First-principles data

amorphous In-Zn oxide (In:Zn = 1:5), Zn atom (bonded to 4 O; 2.70 Å from the defect) at interstitial H (charge -1; as a hydroxyl; nearest metals Zn at 2.4 Å, Zn at 2.4 Å, Zn at 2.7 Å, Zn at 2.7 Å and Zn at 3.0 Å) | HSE06 on r²SCAN geometries (remark: such values missed their lab check; a learned potential made the glass; it may ionize in a larger cell; metals trap two of the electrons, and in HSE06 such forms are almost never as stable as charge +1; includes a lasting rearrangement of the glass) | quadrupole coupling C_Q of ⁶⁷Zn: 25.8 MHz
phosphosilicate glass with one P to eight Si (modelled as Si32P4O74), reaction Si-O + H2S → Si-SH + H-O of one molecule with one Si-O bond, at one 1.62 Å bond picked for a low transition state, with the attacked Si bonded to 4 O, and the leaving O to 2 Si at an angle of 132° to the bond | rev-vdW-DF2 on r²SCAN+rVV10 geometries (remark: not checked against measurements; the glass is a bond-switching model) | energy of the molecule beside the bond before it reacts (relative to the free gas and the empty glass): -0.12 eV
bare cubic TaN(100), distorted, Co atom (bonded to 4 C, and to N and 2 Ta of the surface) of intact adsorbed CoCp2, coverage 0.65 per nm² | RPBE ΔSCF on r²SCAN+rVV10 geometries (remark: its lab check passed, but had no case like this; the thin slab distorts; the surface is metastable, as it has a lower form; partly dissociated, with a bond stretched by over 18%; the slab is probably too thin, so it may be 0.4 eV off; its calibration, in a metal, may not carry over; less sure for a transition metal in a compound) | core-level Co 2p3/2 binding energy (from the Fermi level, calibrated to one measured line): 778.03 eV
Mo(N(CH3)2)4* → Mo(CH3NCH2)(N(CH3)2)3* + H* on Mo(321) with 5.4 CH3 nm⁻² preadsorbed, cell cross-section 1.67 nm^2 | harmonic transition-state theory on RPBE//rev-vdW-DF2 (remark: the layer rearranges into a higher form than its reference, and a lower one may exist; the search may have missed a lower arrangement of the layer; may be too fast, as any rise to the separated fragments isn't counted; the reactant is unbound in this method, so this means little) | log10 of the forward rate constant in s⁻¹ (200 °C): 8.5 | log10 of the forward rate constant in s⁻¹ (300 °C): 9.4 | log10 of the forward rate constant in s⁻¹ (400 °C): 10.0
α-alumina, Si–H defect pair (Si_Al–H_i), net magnetization 0 μB (q = +2), 1 μB (q = +1) | HSE06 (remark: it has rearranged away from the named sites; one charge is never the lowest (negative U); the pair isn't bound at some charges; such values missed their lab check) | relaxation energy (charge +2, from the geometry of charge +1): 4.32 eV
Al(EtCp)(CH3) adsorbed on Al/Ru-terminated RuAl(110) | RPBE//rev-vdW-DF2 (remark: the same calculation in rev-vdW-DF2 missed its lab check; an adsorbate's ring lies on the surface, and has nearly left its metal; some starts fell apart, so it may be short-lived) | formation energy (against Al(s), CH4(g) and H2(g)): 7.63 eV
amorphous indium gallium zinc oxide with an atomic ratio of In:Ga:Zn = 2:1:3, O atom (bonded to 2 In, 1 Ga and 2 Zn; 3.07 Å from the defect) at an O vacancy (charge +2; the missing O was bonded to 2 In and 1 Zn; nearest metals In at 2.3 Å, In at 2.5 Å, Zn at 2.8 Å, Ga at 2.9 Å and Ga at 3.0 Å) | LAK on r²SCAN geometries (remark: such values missed their lab check; a learned potential made the glass; the sign means little, as η is near 1) | quadrupole coupling C_Q of ¹⁷O: 3.21 MHz
zinc-blende GaP [F-43m], S on P's site next to a vacancy of Ga, charge 0, spin 1, about C3v symmetry, nucleus: P with 4 Ga at 2.36 to 2.38 Å, 3.93 Å from the atom with the most spin, mean of 6 alike | PBEsol on HSE06 geometries | net spin on the atom (in its Voronoi cell): 0.043 electrons
CoCp(CO)2 adsorbed on Si-terminated CoSi2(111) precovered with 6.1 I per nm², cell cross-section 1.49 nm^2 | r²SCAN+rVV10//rev-vdW-DF2 (remark: the same calculation in rev-vdW-DF2 missed its lab check on clean surfaces; the search may have missed a lower arrangement of the layer; it binds differently on the clean surface) | change in adsorption energy from the clean surface (positive if weaker): 1.04 eV
(0001) face of hexagonal-phase La2O3 after hydroxylation, with OH at an areal density of 10.0 nm⁻², N atom (in C9H24N3Zr; bonded to 2 C and Zr; accepting an H bond from O; one of 3 alike) of the adsorbed product of the step O-H* + Zr(NEtMe)4 → O-Zr(NEtMe)3* + HNEtMe, θ = 0.83 nm⁻² | HSE06 ΔSCF on r²SCAN+rVV10 geometries (remark: not checked against measurements; one of several forms of this termination; the surface is metastable, as it has a lower form; the product may have lower forms; a little less sure, as it converged slowly) | core-level N 1s binding-energy shift (relative to N bonded to 2 C and Zr in gaseous Zr(NEtMe)4): -1.48 eV
NH2/H-terminated AlN(10-10) (one NH2 per surface Al, one H per surface N), reaction N-AlH2(NMe3)* + NH3 → N-AlH(NH2)(NMe3)* + H2 (co-reactant's ligand exchange; following N-H* + AlH3(NMe3) → N-AlH2(NMe3)* + H2; the grafted Al is bonded to one N and two NH2 of the surface), slab area 0.93 nm² per cell | r²SCAN+rVV10 | zero-point correction to the activation barrier (from the adsorbed state): -0.06 eV | zero-point correction to the transition-state energy (relative to the separated reactants): 0.03 eV | zero-point correction to the adsorption energy before reaction: 0.08 eV
a-InGaZnO4, In atom (neighbours O at 2.06, 2.14, 2.16, 2.20 and 2.20 Å; H at 2.17 Å; nearest metal Ga at 2.97 Å; 2.17 Å from the defect) at an O vacancy holding one H (charge 0; as H on metal; the missing O was bonded to 3 In and 1 Zn; nearest metals Zn at 1.8 Å, In at 1.9 Å, In at 2.3 Å, In at 2.3 Å and Ga at 3.5 Å) | r2SCAN (remark: a learned potential made the glass; it may ionize in a larger cell; this form is never the stable one in HSE06) | net s spin on the atom (in its PAW sphere): 0.007 electrons | net p spin on the atom (in its PAW sphere): 0.004 electrons | net d spin on the atom (in its PAW sphere): 0.003 electrons
the reaction Ir(cod)(Cp)* → Ir(cod)* + (Cp)* on Ir(211) precovered with 7.7 O per nm², 1.82 nm² cell, cod: 1,5-cyclooctadiene | rev-vdW-DF2 (remark: DFT didn't follow the whole path) | Ir-C distance in the transition state (breaking bond): 2.71 Å | magnitude of the transition state's imaginary frequency (rigid slab): 127 cm-1 | net Bader charge on the adsorbate in the transition state: 0.78 e | zero-point correction to the forward barrier: -0.01 eV
NbN (niobium nitride) [P-6m2, no. 187], interstitial Cl atom (Cl_i), host N forced off its site and replaced there by Cl, exposed to 1 bar HCl + 1 bar H2, compound formation suppressed | r2SCAN (remark: not checked against measurements; the small cell strains the interstitial, raising its energy) | log10 of the solubility in Cl atoms per host atom (100 °C): -127.3 | log10 of the solubility in Cl atoms per host atom (400 °C): -72.8 | log10 of the solubility in Cl atoms per host atom (800 °C): -47.5
SiO2(101) surface (α-cristobalite) bearing 4.9 OH/nm² as single silanols, reaction O-WCl4* + BH3 → O-WHCl3* + BH2Cl (ligand swap with a co-reactant; following O-H* + WCl5 → O-WCl4* + HCl; the grafted W is bonded to one O and one OH of the surface), periodic surface cell, 1.63 nm² | r²SCAN+rVV10 | length of the new W-H bond in the product: 1.68 Å
substitutional Se on the site of a threefold N with two Ga and one Al neighbours, near the Si3N4/polar Al0.25Ga0.75N interface, Si3N4/Al0.25Ga0.75N interface 2, nitrogen-polar (000-1) orientation of the Al0.25Ga0.75N, 1.1 Å into the Al0.25Ga0.75N | r2SCAN (remark: one site in one model; one charge is only metastable; includes a wider rearrangement of the stack; the carrier is trapped on other atoms nearby; the same calculation in HSE06 missed its lab check) | transition level above valence band of Al0.25Ga0.75N (0/-1): 3.82 eV | transition level above valence band of Al0.25Ga0.75N (0/-2): 3.47 eV
amorphous In-Zn-O with In:Zn = 1:2, O atom (bonded to 1 In and 4 Zn at 2.01 to 2.29 Å), melt-quench model no. 6, without defects | LAK on r²SCAN geometries (remark: such values missed their lab check; a learned potential made the glass) | quadrupole coupling C_Q of ¹⁷O: 1.44 MHz
β-Si3N4(0001) with surface densities of 6.0 nm⁻² for NH2 and 6.0 nm⁻² for NH, band of the wag of NH2 bonded to Hf and Si (one mode per cell) at the reacting site before the step N-Hf(NH2)(NEtMe)2* + NH3 → N-Hf(NH2)2(NEtMe)* + HNEtMe (earlier: Hf(NEtMe)4 binds at N-H and loses NEtMe as HNEtMe, then NH3 replaces the grafted group's NEtMe with NH2, releasing HNEtMe), supercell cross-section 1.5 nm² | rev-vdW-DF2 (remark: such values missed their lab check in r2SCAN+rVV10) | harmonic wavenumber: 808 cm-1
SiHI2 adsorbed on Si-terminated tetragonal MoSi2(112) precovered with 6.5 Br per nm², 1.24 nm² cell | RPBE//rev-vdW-DF2 (remark: the same calculation in rev-vdW-DF2 missed its lab check on clean surfaces; the surface itself rearranges; the layer rearranges into a higher form than its reference, and a lower one may exist; the layer has a lower arrangement that the search missed) | formation energy (against HI(g), SiH4(g) and H2(g)): 0.16 eV
F2 adsorbate on a hydroxylated In2O3(111) surface (bixbyite structure) with a bridging OH coverage of 3.4 per nm², coverage 0.56 × 10¹⁴ cm⁻², molecular state | ωB97M-V//r²SCAN+rVV10 (remark: not checked against measurements; partly dissociated, with a bond stretched by over 18%; at best metastable, as a reacted form is lower in r2SCAN+rVV10) | adsorption energy (negative if bound): 0.33 eV
(0001)-oriented wurtzite AlN between short-circuited (110)-oriented TaC electrodes, single-domain film of 8 cation layers, sharp interfaces, rocksalt TaC electrodes strained to the film lattice | PBEsol with a finer k-mesh on r²SCAN+rVV10 geometries (remark: the same calculation in HSE06 missed its lab check; an electrode reconstructed) | electron barrier (interface that the polarization points away from): 2.21 eV | electron barrier (interface that the polarization points toward): 2.14 eV | hole barrier (interface that the polarization points away from): 2.00 eV | hole barrier (interface that the polarization points toward): 2.08 eV
zinc blende gallium arsenide [F-43m, no. 216], Ga–vacancy defect pair (Ga_As–Va_As), total magnetization (μB): 1 for q = 0, 0 for q = -1, metastable minimum for q = -1 | DD-r²SCAN (remark: such values missed their lab check) | relaxation energy (charge 0, from the geometry of charge -1): 0.19 eV | Huang Rhys factor (charge 0, from the geometry of charge -1): 14 | effective phonon energy (charge 0, along the 0/-1 configuration coordinate): 13 meV | relaxation energy (charge -1, from the geometry of charge 0): 0.21 eV | Huang Rhys factor (charge -1, from the geometry of charge 0): 15 | effective phonon energy (charge -1, along the 0/-1 configuration coordinate): 13 meV
m-zirconia, F–Ga defect pair (F_O–Ga_Zr), charge +1, spin 1/2, on the O site with 3 Zr at a mean 2.09 Å, about C1 symmetry, nucleus: O with 1 Ga at 2.12 Å and 2 Zr at 2.30 to 2.33 Å, with the most spin | r²SCAN on HSE06 geometries (remark: a lower, rearranged state exists; in a test radical the isotropic part was over 25% off the all-electron value) | isotropic ¹⁷O hyperfine coupling a: -96.8 MHz | axial ¹⁷O hyperfine coupling b (A∥ = a + 2b): -119 MHz
CHCCCH* dissociation to 2 CHC* on Rh(100) | RPBE//rev-vdW-DF2 | activation barrier from the adsorbed reactant: 1.25 eV | energy of the transition state relative to the gas-phase reactant: -2.46 eV
gas-phase formation of Al(C2H5)2(PH2) and C2H6 from Al(C2H5)3 and PH3 by protonolysis | PBE0-D3(BJ)//ωB97X-D3(BJ) (remark: the same calculation in ωB97M-V missed its lab check on activation energies) | activation enthalpy at 298 K (from separated reactants, singlet path): 49.7 kJ/mol
fluorinated monoclinic HfO2(001) surface with 7.6 bridging F atoms per nm², N atom (bonded to 2 C and Hf, and to Hf of the surface; one of 2 alike) of intact adsorbed HfCp(NMe2)3, θ = 0.95 nm⁻² | PBEsol ΔSCF on r²SCAN+rVV10 geometries (remark: not checked against measurements; one of several forms of this termination; the surface is metastable, as it has a lower form) | core-level N 1s binding-energy shift (relative to N bonded to 2 C and Hf in gaseous HfCp(NMe2)3, a mean over 3 such atoms): 0.50 eV
MgO (magnesium oxide) [Fm-3m, no. 225], Pd dopant on a Mg site (Pd_Mg), net magnetization 2 μB (q = 0), 1 μB (q = -1) | HSE06 (remark: such energies were too low in their lab check) | vertical emission energy if radiative (electron capture at charge 0): 0.90 eV | vertical photoionization energy (electron release from charge -1): 3.62 eV | vertical emission energy if radiative (hole capture at charge -1): 2.92 eV | vertical photoionization energy (hole release from charge 0): 5.64 eV
NH/TiN(111) (1 ML, bulk-continuation N sites), surface N atom (bonded to H and 3 Ti, and to Al of the adsorbate; 0.2 Å above the adsorbate-free surface's top heavy atom) beside the adsorbed product of the step N-H* + AlMe2(OiPr) → N-AlMe(OiPr)* + CH4, θ = 1.08 nm⁻² | RPBE ΔSCF on r²SCAN+rVV10 geometries (remark: its lab check passed, but had no case like this; an idealized termination; the product may have lower forms) | core-level N 1s binding energy (from the Fermi level, calibrated to one measured line): 397.11 eV | core-level N 1s binding-energy shift (relative to the substrate's own line): -0.11 eV
amorphous In-Ga-Zn oxide (In:Ga:Zn = 5:1:3), In atom (bonded to 5 O; 2.81 Å from the defect) at interstitial H (charge -1; as a hydroxyl; nearest metals Zn at 2.5 Å, Zn at 2.8 Å, In at 2.8 Å, In at 2.8 Å and Zn at 2.8 Å) | LAK on r²SCAN geometries (remark: such values missed their lab check, which had only other elements; a learned potential made the glass; it may ionize in a larger cell; metals trap two of the electrons, and in HSE06 such forms are almost never as stable as charge +1; includes a lasting rearrangement of the glass) | quadrupole coupling C_Q of ¹¹⁵In: -249 MHz
Co(tmeda)Cl2 adsorbed on Co/Si-terminated CoSi(100) precovered with 5.1 CH3 per nm², 1.56 nm² cell, tmeda: tetramethylethylenediamine | RPBE//rev-vdW-DF2 (remark: the same calculation in rev-vdW-DF2 missed its lab check on clean surfaces) | adsorption energy (negative if bound): 0.46 eV | change in adsorption energy from the clean surface (positive if weaker): 1.60 eV
WSi2 (tungsten disilicide) [I4/mmm, no. 139], interstitial H (H_i) diffusion, over-barrier hopping only, along the fastest axis, (001) in-plane | RPBE + harmonic transition-state theory on rescaled r²SCAN geometries and vibrations (remark: not checked against measurements) | log10 of the diffusivity in m²/s (100 °C): -10.7 | log10 of the diffusivity in m²/s (400 °C): -8.6 | log10 of the diffusivity in m²/s (800 °C): -7.6 | activation energy of diffusion (Arrhenius slope at 400 °C): 0.34 eV | log10 of the diffusion prefactor D0 in m²/s (400 °C): -6.0
formation of [Co(C10H12N2O8)]⁻ and 6 H2O from aqueous [Co(H2O)6]³⁺ and C10H12N2O8⁴⁻, ligand, in any protonation state: ethylenediaminetetraacetate | LC-ωPBE-D3(BJ)/SMD//B3LYP-D4 with no outer waters (remark: the same calculation in ωB97M-V/SMD missed its lab check; the method's mean absolute error on like measurements is 10.4 log units) | log10 of the binding constant at 25 °C: 93.2